With harmonic transition-state theory on optB88-vdW//rev-vdW-DF2, we obtain for COH* → OH* + C* on N/Ti-terminated TiN(100) (remark: the same calculation in rev-vdW-DF2 missed its lab check on barriers) a log10 of the forward rate constant in s⁻¹ at 200 °C of 10.3, a log10 of the forward rate constant in s⁻¹ at 300 °C of 10.8, a log10 of the forward rate constant in s⁻¹ at 400 °C of 11.1 and a base-10 logarithm of the per-site reverse rate constant in s⁻¹ at 300 °C and unit coverages of 2.6.
Calculations on *AlH₃ → *AlH₂ + *H over Ru(0001) with harmonic transition-state theory on RPBE//rev-vdW-DF2 yield a log10 of the forward rate constant in s⁻¹ at 200 °C of 13.0, a log10 of the forward rate constant in s⁻¹ at 300 °C of 13.1, a log10 of the forward rate constant in s⁻¹ at 400 °C of 13.1, a base-10 logarithm of the per-site reverse rate constant in s⁻¹ at 300 °C and unit coverages of 12.8 and a log10 of the reaction probability per gas-surface collision at 300 °C of 0.0.